polar Pca2₁ phase of ZrO2 with 3.12 cat.% Be and compensating vacancies on 1.56% of O sites, clamped to the polar phase's (111) plane at +2% biaxial strain, in its own lowest orientation, one quasi-random Zr31BeO63 cell | r2SCAN+rVV10 | effective coordination number of Be 3.0 | mean bond length of Be 1.560 Å | effective coordination number of Zr 6.5 | mean bond length of Zr 2.144 Å | effective coordination number of O 3.2 | mean bond length of O 2.119 Å